With r2SCAN, we obtain for LuHgIn in P6̄2m, #189 a ΔE_f of -0.42 eV/atom.